Computed values

According to HSE06, La on Al's site next to La on Al's site in alpha-Al2O3 (R-3c) (charge -1, spin 1/2, about C1 symmetry, nucleus: Al with 6 O at 1.79 to 2.08 Å, 2.98 Å from the atom with the most spin) has an aluminum-27 nuclear quadrupole coupling eQV_zz/h of 6.03 MHz, a η of 0.79, a N↑ − N↓ in the atom's Voronoi cell of 0.038 electrons, a Ns↑ − Ns↓ in the atom's PAW sphere of 0.002 electrons, a local p-channel spin population (PAW-sphere projection) of 0.005 electrons and a d-projected spin magnetization within the atom's PAW sphere of 0.005 electrons. At the HSE06 level, vanadium (V, which isn't a vacancy) on Al's site in wurtzite AlN (P63mc) (charge +1, spin 1/2, about Cs symmetry, nucleus: Al with 4 N at 1.88 to 1.92 Å, 3.12 Å from the atom with the most spin) (remark: sensitive to the k-mesh) shows an aluminum-27 nuclear quadrupole coupling eQV_zz/h of 4.02 MHz, a η of 0.50 and a N↑ − N↓ in the atom's Voronoi cell of 0.001 electrons.